{"formula": "Gd-doped monoclinic HfO₂ (P21/c) with Gd on 12.5% of cation sites and charge-compensating vacancies on 3.12% of O sites", "case": "σ = 0, single SQS configuration, Hf₂₈Gd₄O₆₂", "xc": "r²SCAN", "remark": "not checked against measurements", "orientationally averaged ε∞": 4.45}
{"formula": "4H-SiC(0001) with a monolayer of OH (one on each top-layer Si)", "case": "etch step (*C)3Si(OH) + HF(g) + HF(g) → (*C)2SiF(OH) + *CH + HF(g) (HF breaking the Si-C back bond, with a second HF as the proton's relay), simulation box with 0.98 nm² in-plane area", "xc": "rev-vdW-DF2//r²SCAN+rVV10", "remark": "not checked against measurements; on the hexagonally stacked one of this polytype's two terraces", "ΔE_ads of the co-adsorbed reactant pair (negative if favorable) [eV]": -0.97, "relative energy of the separated products (separated reactants = 0) [eV]": 1.60, "reaction energy ΔE at the most favourable site found (isolated reactants to isolated products) [eV]": 1.48, "relative energy of the adsorbed product state (separated reactants = 0) [eV]": 1.18, "desorption energy E_des of the volatile product [eV]": 0.42}